Calculated properties

According to r2SCAN+rVV10, the reaction BCl* → B* + Cl* (decomposition of an adsorbed fragment; the group's Cl moves to a surface Ge atom that is three or more bonds from its site) bridging neighbouring atoms of two dimers in one row (Ge and Ge) on otherwise clean Si(001)-(2×1) with a Ge top layer (surface supercell of 2.36 nm²) (remark: the surface rearranged as it relaxed) has a Cl-Ge bond length of the newly formed bond in the product of 2.21 Å.
At the PBEsol ΔSCF on r2SCAN+rVV10 geometries level, a C atom (bonded to 3 C, and to Ru of the surface) of intact adsorbed benzaldehyde on pristine Ru(0001) (at a coverage of 0.99/nm²) (remark: not checked against measurements) shows a core-level C 1s binding-energy shift (relative to C bonded to 3 C in gaseous benzaldehyde, after adding the adsorbate-free surface's work function) of -0.85 eV.
At the HSE06 on r2SCAN+rVV10 geometries level, polar orthorhombic (Pca21) HfO2 with Al on 6.25% of the cation sites and F on 3.12% of the anion sites (stress-free, one quasi-random Hf30Al2O62F2 cell, lowest unconstrained path found for polarization reversal in 32 formula units) shows a calculated VBM–CBM gap (at the transition state) of 6.2 eV.
At the r2SCAN level, ruthenium interstitial in amorphous HfO2 (defect charge -1, E_F at mid-gap, mean over cells (lowest-energy site in each)) (remark: not checked against measurements; a learned potential made the glass; the glass settled further in some cells) shows a solution energy referenced to bulk Ru of 4.46 eV and a solution energy with a gas-phase Ru atom as reference of -1.81 eV.
According to r2SCAN+rVV10, the band of the Si-Si stretch of Si bonded to two Si (mixed with the motion of the slab's own bonds; one mode per cell) at the reacting site after the step SiH2* → Si* + H2(g) (bridging the two atoms of one dimer (Si and Si)) on (2×1)-reconstructed Si(001) with all other surface sites left bare (simulation cell of 2.4 nm²) (remark: the product may have lower forms) has a mean internuclear distance r of the bonds taking part in the stretch of 2.292 Å and a Cartesian force constant of the bonded pair projected onto the bond axis of 9.0 eV/Å².
At the HSE06 on r2SCAN geometries level, an extra Cu atom in amorphous Zr2Al2O7 (charge +1, mean over cells) (remark: not checked against measurements; a learned potential made the glass) shows a ΔE‡ for 10 Å migration from the lowest-energy site of 1.39 eV.
At the r2SCAN level, an N dangling bond (backed by three Ga) near the interface of Al2O3 on GaN(0001) (1.1 Å into the GaN from interface 2, the N face, (000-1), of GaN against Al2O3, total charge +1, reaction: among the atoms of N-H + H on an anion, a step that breaks N-H and O-H and forms N-H, Al-O and O-H) (remark: one path at one site in one model; a more direct path may be much lower; the reactants have a lower arrangement; not checked against measurements) shows a forward activation energy of 0.85 eV.
At the r2SCAN+rVV10 level, vacancy-compensated Y-doped Pca2₁ ZrO2, Y on 6.25% of cation sites and vacancies on 1.56% of O sites ((001)-oriented film at -1% epitaxial strain, biaxial, one Zr30Y2O63 special quasirandom structure, uniform switching in which polar layers become spacers and vice versa) shows a mean anion displacement relative to the cations of 0.537 Å and a mean effective charge of an anion over its switching displacement of -2.01 e.
At the r2SCAN+rVV10 level, the reaction O-HfCl3* + H2O + H2O → O-HfCl2(OH)* + HCl + H2O (co-reactant's ligand exchange; following O-H* + HfCl4 → O-HfCl3* + HCl; the grafted Hf is bonded to one O and one OH of the surface) on α-cristobalite SiO2(101) with 4.9 single silanols per nm² (1.63 nm² cell) (remark: this method missed its lab check on barriers; a lower path may exist; the saddle may be that of another motion) shows an E_a from the adsorbed state of 1.37 eV, an apparent activation energy (TS relative to the separated reactants) of -0.56 eV, a reverse barrier from the adsorbed products of 0.08 eV and an overall activation energy, largest rise from any state to a later one, with desorption included of 2.16 eV.
At the r2SCAN on r2SCAN+rVV10 geometries level, an N atom (bonded to N and C; accepting an H bond from O) of intact adsorbed benzotriazole on hydroxylated monoclinic HfO2(-111), with 2.3 terminal OH and 2.3 bridging OH per nm² (coverage 0.76 per nm²) shows a Q_Bader of N (ground state) of -0.60 e, a N Bader charge (core-hole state, incl. hole charge) of -0.74 e and a ΔN_Bader of the adsorbate (core-hole state minus ground state, overestimates charge transfer) of 0.15.
According to transition-state theory on optB88-vdW//r2SCAN+rVV10, the reaction C6H6 → C6H5* + H* (by C-H scission, on the surface's metal atoms) on bare TiN(100) (1.16 nm² cell, gas at 10 Pa) (remark: r2SCAN+rVV10 missed its lab check on sticking probabilities; assumes that the H is carried off; its electronic state is in doubt) has a log10 of the net turnover frequency in s⁻¹ at 150 °C, neglecting competing reactions of -10.6, a log10 of the net turnover frequency in s⁻¹ at 250 °C, neglecting competing reactions of -8.2, a log10 of the net turnover frequency in s⁻¹ at 350 °C, neglecting competing reactions of -6.6 and a log10 of the net turnover frequency in s⁻¹ at 450 °C, neglecting competing reactions of -5.4.
At the r2SCAN on r2SCAN+rVV10 geometries level, the adsorbed product of the step O-H* + Hf(NEtMe)4 → O-Hf(NEtMe)3* + HNEtMe on hydroxylated monoclinic ZrO2(-111), with 4.5 bridging OH per nm² (coverage 0.75 per nm²) (remark: the product may have lower forms) shows a ΔVL on adsorption with respect to the adsorbate-free substrate of -0.27 eV.
At the HSE06 level, vacancy-compensated Mg-doped Pca2₁ Hf0.5Zr0.5O2, Mg on 3.12% of cation sites and vacancies on 1.56% of O sites (fully relaxed Zr16Hf15MgO63 supercell, one special quasi-random structure) (remark: not checked against measurements) shows a Hill average of the bulk modulus, K_H of 206 GPa and a G_H of 106 GPa.
According to HISS, an interstitial N2 molecule in amorphous InGaZnO4 of low density (5.53 g/cm³) (Fermi level at the conduction band minimum, against N2 gas) (remark: a learned potential made the glass; not checked against measurements; without dispersion) has a formation energy SD over void-adjacent sites (net charge 0) of 0.41 eV.
At the r2SCAN+rVV10 level, a C atom (bonded to H, 2 C and Mg; one of 3 alike) of intact adsorbed MgCp2 on adsorbate-free (111) surface of CoSi2 with Si/Co/Si as its top three atomic layers (at a coverage of 0.91/nm²) (remark: partly dissociated, with a bond stretched by over 18%) shows a C–H bond length of 1.08 Å, a length of the shortest carbon–carbon bond of 1.38 Å, a length of the longest carbon–carbon bond of 1.45 Å, a C–Mg bond length of 2.40 Å and a perpendicular height above the outermost heavy atom of the adsorbate-free substrate of 3.8 Å.
At the LAK on r2SCAN geometries level, a Ga atom (bonded to 5 O; 3.82 Å from the defect) at an O vacancy holding one H (charge +1; as H on metal; the missing O was bonded to 3 Ga; nearest metals Ga at 1.7 Å, Ga at 1.8 Å, Ga at 2.2 Å, Ga at 3.5 Å and Ga at 3.5 Å) in amorphous Ga-Zn oxide (Ga:Zn = 5:1) (remark: such values missed their lab check; a learned potential made the glass) shows a gallium-71 quadrupolar coupling C_Q of 28.3 MHz.
At the scalar-relativistic r2SCAN level, an isolated pair of neutral Li and Mo atoms (lowest electronic state found, relative to the separate atoms) (remark: not checked against measurements) shows an interaction potential at an internuclear distance of 2.4 Å of -0.528 eV.
At the DD-RSH-CAM level, interstitial Cu in alpha-TeO2 (P41212) (remark: a lower state may be missing; a charge may not be stable; the carriers may be the host's own; this method missed its lab check) shows a most positive thermodynamically stable charge state of 3 e.
At the PBEsol ΔSCF on r2SCAN+rVV10 geometries level, an O atom (bonded to O and Al of the surface) of adsorbed atomic O on bare, unpassivated amorphous Al2O3 (at a coverage of 0.90/nm²) (remark: one small patch, and a learned potential made the glass; less sure, as electrons probably drifted into a level that the hole pulls down) shows an O 1s binding energy (referenced to the vacuum level of the adsorbate-free surface, calibrated to one measured line) of 537.31 eV and a binding energy offset of the oxygen 1s photoemission peak from the substrate's own peak of 0.42 eV.
According to HSE06 on r2SCAN geometries, an O atom (bonded to 1 Ga and 3 Zn; 3.00 Å from the defect) at interstitial H (charge +1; as a hydroxyl; nearest metals Zn at 2.3 Å, Zn at 2.4 Å, Zn at 2.5 Å, Zn at 2.8 Å and Zn at 3.2 Å) in amorphous Ga-Zn oxide (Ga:Zn = 1:1) (remark: such values missed their lab check; a learned potential made the glass) has a ¹⁷O C_Q of 3.42 MHz.
According to transition-state theory on rev-vdW-DF2//r2SCAN+rVV10, the reaction RuO4 → RuO4* (in which the surface's Si-N bond parts) at a full inhibitor layer of 1,2,4-triazole (bound by triazole + NH2* → C2H2N3* + NH3; 3.4 per nm²) on a-Si3N4 slab terminated by NH2 (4.3 nm⁻²) and NH (4.3 nm⁻²) (1.16 nm² slab cell, gas phase at 10 Pa) (remark: not checked against measurements; a structure isn't fully relaxed; from a constrained structure, not a true saddle; its edge-sharing tetrahedra may be unusually reactive; one patch of a glass that a learned potential made; the slab has a lower form; with estimated vibrations) has a log10(k/s⁻¹) from the adsorbed state at 250 °C of -20.2.
At the r2SCAN level, an interstitial O2 molecule in amorphous Ga-Zn oxide (Ga:Zn = 2:1) (at a site beside a void where it rests at charge 0 as a triplet O2 molecule, with O bonded to Zn at 2.34 Å, and O bonded to no metal) (remark: a learned potential made the glass; not checked against measurements, and a related check on crystals missed; one site in one model; includes a lasting rearrangement of the glass) shows an effective two-electron correlation energy (U_eff) of 0.35 eV.
According to HSE06 on r2SCAN geometries, a Zn atom (bonded to 4 O; to 5 O without the defect; 3.38 Å from the defect) at interstitial H (charge -1; as H on metal; nearest metals Zn at 1.6 Å, Zn at 1.8 Å, In at 2.2 Å, Zn at 2.6 Å and Zn at 3.4 Å) in non-crystalline In-Zn oxide of metal composition In:Zn = 1:3 (remark: such values missed their lab check; a learned potential made the glass; usually not the lowest form at this charge; includes a lasting rearrangement of the glass) has a ⁶⁷Zn quadrupole coupling constant (C_Q) of -17.6 MHz.
According to HSE06 (relaxed in HSE06), F on O's site in amorphous In-Ga-Zn oxide (In:Ga:Zn = 1:1:2) (at an O site originally bonded to Zn at 1.92 Å, Zn at 1.95 Å, In at 2.11 Å) (remark: a learned potential made the glass; not checked against measurements; one site in one model; includes a lasting rearrangement of the glass) has a trap depth E_c − E_t (1+/1-) of -0.28 eV.
According to CCSD(T)//ωB97X-D3(BJ), the process WF2Cl(g) + e⁻ → WF2(g) + Cl⁺(g) + 2e⁻ (remark: not checked against measurements; a ground state's spin is unsure) has a thermodynamic threshold (T = 0 K) of 16.79 eV.
According to B2GP-PLYP-D3(BJ)//ωB97X-D3(BJ), the gas-phase dissociative electron attachment e⁻ + SiH2Me → SiH2⁻ + CH3 (remark: not checked against measurements) has a thermodynamic threshold (T = 0 K) of 1.75 eV.
At the r2SCAN level, V_O near an interface of HfO2/SiO2/Si(001) (2.7 Å into the amorphous SiO2 from interface 2, the first interface of SiO2 with HfO2, at a site bonded to 2 Si) (remark: one site in one model; shallow levels aren't counted) shows a charge state of lowest formation energy over the whole Si band gap of 0.00 e.
According to LAK on r2SCAN geometries, an O atom (bonded to 1 In, 1 Ga and 2 Zn; 2.88 Å from the defect) at interstitial H (charge -1; as H on metal; nearest metals Zn at 1.7 Å, Ga at 1.7 Å, Zn at 2.3 Å, Zn at 2.7 Å and Ga at 3.1 Å) in amorphous In-Ga-Zn-O (In:Ga:Zn = 4:1:1) (remark: such values missed their lab check; a learned potential made the glass; usually not the lowest form at this charge) has a ¹⁷O C_Q of 3.10 MHz.
According to r2SCAN+rVV10, the reaction [C5H7O2]* + Hf(OiPr)4 → OiPr* + [C5H7O2]Hf(OiPr)3* (Hf(OiPr)4 = tetraisopropoxohafnium) at a full inhibitor layer of acetylacetone (enol) (bound by Hacac → C5H7O2* + ½ H2; 2.7 per nm²) on bare Cu(111) (1.48 nm² cell) (remark: not checked against measurements; a product has no bond to the surface, and might desorb) has a ΔE_rxn (separated reactants → adsorbed products) of -1.07 eV.
According to r2SCAN, an O atom (bonded to 2 In and 1 Zn; to 3 In and 1 Zn without the defect; 3.32 Å from the defect) at an O vacancy (charge +2; the missing O was bonded to 3 In; nearest metals In at 2.2 Å, In at 2.9 Å, In at 3.0 Å, Zn at 3.1 Å and Ga at 3.6 Å) in amorphous In-Ga-Zn-O (In:Ga:Zn = 2:1:2) (remark: not checked against measurements; a learned potential made the glass; without the cell's charged background, about 0.2 eV higher per unit of positive charge; with the core hole its sign may differ) has an initial-state oxygen 1s core-electron binding energy minus its mean value in the film without defects of -0.33 eV and a ΔE_B(O 1s, initial state) with respect to the same site in the defect-free cell of -0.22 eV.
According to TASK on r2SCAN geometries, In2O3 (Ia-3) with Sn on 6.25% of the In sites (1.9×10²¹ cm⁻³) (periodic array of neutral dopants, site beside 6 O, at the undoped r2SCAN lattice, site symmetry -3, no spin-orbit coupling) (remark: not checked against measurements; another form is close in energy, and other methods may prefer it) has a free electrons per dopant of 1.
At the rev-vdW-DF2 with HSE06 band edges level, a Ga-on-Si substitution in hafnon (HfSiO4) (chemical potentials referenced to the elemental phases) (remark: not checked against measurements) shows a defect formation energy at mid-gap of 3.67 eV and a preferred defect charge q with the electron chemical potential at mid-gap of -1 e.